Calculated properties

* ordered Hf0.5Zr0.5N (space group #166), compare: structure: RPBE against the same structure relaxed again RPBE energy above the lower-energy polymorph in the attempt's report 33 meV/atom